Fm-3m Th(111) on P-3m1 HfS2(0001); r²SCAN+rVV10; shortest interatomic distance across the interface 2.89 Å; interface dipole potential -1.64 eV
tetragonal TiGa₃(001) grown on tetragonal Hf₅Te₄(110); r²SCAN+rVV10; work of separation (WoS) 1.76 J/m²; shortest interatomic distance across the interface 2.64 Å; ΔΦ (film relative to the substrate) 0.79 eV
hexagonal NbN(101̄0) grown on rhombohedral KSmS₂(101̄4); r²SCAN+rVV10; shortest interatomic distance across the interface 2.34 Å; interface dipole potential 1.51 eV
Fd-3m LaRu2(110) on R3c BiFeO3(11-20); r²SCAN+rVV10; shortest interatomic distance across the interface 2.01 Å; interface dipole potential -1.21 eV
NaTaO₃/SrHfₓGe₁₋ₓO₃ (x = 0.25) heterostructure (substrate: LSAT(001)); a dielectric-dependent hybrid + SOC (remark: this method failed a lab check: barrier for electrons); conduction band offset Ec(second layer) − Ec(first layer) 0.524 eV
crystalline Os₃Ru deposited on a-ZrO₂, with 4.5 interfacial O atoms per nm²; r²SCAN with HSE06 band edges (remark: a learned potential made the glass; doubtful); hole injection barrier 2.977 eV
cubic Fe(110) grown on cubic CdS(110); r²SCAN+rVV10 (remark: this method failed a lab check: work of separation); work of separation (WoS) 2.02 J/m²
crystalline Zr₃TiN₄ deposited on a-ZrO₂, with 7 interfacial O atoms per nm²; r2SCAN meta-GGA (remark: a learned potential made the glass; this method failed its lab check); effective work function 4.336 eV
a-Ba₀.₇Zr₀.₃O₁.₃/Si; dielectric-dependent PBE0 (remark: a learned potential made the glass; this method failed its lab check); calculated insulator bandgap Eg 4.885 eV
F-43m GaP(110) on F-43m AlSb(110); r²SCAN+rVV10 with HSE06 band edges; valence band offset Ev(film) − Ev(substrate) -0.50 eV; conduction band offset Ec(film) − Ec(substrate) 0.16 eV
Ni(111) deposited on ZrO₂(1̄11) (baddeleyite structure); r²SCAN+rVV10 with HSE06 band edges; electron injection barrier 1.68 eV [measured: Ni on ZrO2: Schottky barrier for electrons = 3.2 eV (ALD film on (100) Si, internal photoemission)]
Na(110) deposited on LaAlO₃(101̄4) (rhombohedral perovskite structure); r²SCAN+rVV10 with HSE06 band edges; electron injection barrier 0.59 eV
cubic AlSb(110) grown on tetragonal CdZnTe₂(100) [zincblende (110)], fit 3; r²SCAN+rVV10; interfacial separation energy per unit area 0.55 J/m²; shortest interatomic distance across the interface 2.43 Å; interface dipole energy 0.02 eV
orthorhombic Na₂S₅(110) grown on cubic InP(110); r²SCAN+rVV10; work of separation (WoS) 0.61 J/m²; shortest interatomic distance across the interface 2.14 Å; interface dipole potential -0.94 eV
cubic AlSb(100) grown on chalcopyrite-type ZnSnSb₂(100), fit 3; r²SCAN+rVV10 with dielectric-dependent hybrid r²SCAN band edges (remark: not checked against measurements); valence band offset Ev(film) − Ev(substrate) -0.65 eV; conduction band offset Ec(film) − Ec(substrate) 0.70 eV
c-BN(001)–Sr interface; r²SCAN with HSE06 band edges (remark: this method failed its lab check); electron injection barrier 1.52 eV; hole injection barrier 4.26 eV